tetragonal LaPd2PtSi (P4mm); r2SCAN; Vzz(Pt): -31.8 ×10²¹ V/m²; Pt quadrupolar asymmetry parameter ηQ: 0.00
hexagonal BaPtBi (P-6m2); r2SCAN+rVV10; Vzz(Pt): 20.6 ×10²¹ V/m²; Pt quadrupolar asymmetry parameter ηQ: 0.00
triclinic Na17Ba14CaN6 (P-1); r2SCAN; Vzz(Ca): -0.18 ×10²¹ V/m²; Ca quadrupolar asymmetry parameter ηQ: 0.81; unsigned quadrupole coupling constant (QCC) of Ca: 0.180 MHz; position of the highest-frequency peak in the calcium NQR spectrum: 0.036 MHz
hexagonal BaPt3In2 (P6/mmm); r2SCAN; Vzz(Pt): 9.49 ×10²¹ V/m²; Pt quadrupolar asymmetry parameter ηQ: 0.70